triclinic tellurium tetraiodide in #2, Se_Te center, 1 in every 6 substituted; PET-OMat-S+D3(BJ) (machine-learned potential); ΔE_sub: 0.8 eV
AlN in F-43m, Au substituting for Al, 1 in 16; HSE06 (remark: doubtful: it includes the strain energy of another functional's geometry); ΔE_sub: 8.7 eV
CaPd2Sn in P63/mmc, Pb substituting for Sn, 1 in 8; r²SCAN; ΔE_sub: 0.6 eV
orthorhombic TaPd2 in #71, Ag_Ta center, 1 in every 9 substituted; r²SCAN; ΔE_sub: 1.4 eV
super-Cmcm indium(III) antimonide, Mo_In center (site 1 of 2), 1 in every 12 substituted; vdW-DF2 (remark: doubtful: it includes the strain energy of another functional's geometry); ΔE_sub: 2.6 eV
NiAs-type ScTe in P63/mmc, Cd substituting for Sc, 1 in 24; r²SCAN+rVV10; ΔE_sub: 2.0 eV
rhombohedral Nb4W2RuCu in #166, Ta_W center, 1 in every 8 substituted; PET-OMat-S (machine-learned potential); ΔE_sub: 0.1 eV
orthorhombic distrontium cuprate in #71, substitutional vanadium on the strontium site, 1 in every 10 substituted; HSE06 (remark: doubtful: it includes the strain energy of another functional's geometry); ΔE_sub: -1.4 eV
wurtzstannite copper zinc tin sulfide, I_S center (site 3 of 3), 1 in every 16 substituted; HSE06 (remark: doubtful: the cell isn't fully relaxed); ΔE_sub: 1.5 eV
monoclinic Sc4HfTiO10 in #8, Cd_Sc center (site 1 of 4), 1 in every 12 substituted; HSE06; ΔE_sub: 9.2 eV
tetragonal V2CrMn in #123, Zn_Mn center, 1 in every 8 substituted; r²SCAN; ΔE_sub: 0.9 eV
hexagonal tantalum mononitride in #189, Ga_Ta center (6-fold site), 1 in every 18 substituted; r²SCAN; ΔE_sub: 4.4 eV
rhombohedral HfZr2S6 in #148, Sn_Hf center, 1 in every 4 substituted; PET-MAD-S 1.6+D3(BJ) (machine-learned potential); ΔE_sub: 4.2 eV
monoclinic TaNb3P4 in #8, Zr_Ta center (site 2 of 2), 1 in every 4 substituted; PBEsol; ΔE_sub: -0.3 eV
Pd12Au3Bi in P4/mmm, Ag substituting for Pd (site 3 of 5), 1 in 24; LDA (remark: doubtful: it includes the strain energy of another functional's geometry); ΔE_sub: -0.1 eV
monoclinic Ca5Al4 in #12, Sn_Al center (next to 1 Al), 1 in every 16 substituted; HSE06; ΔE_sub: -1.3 eV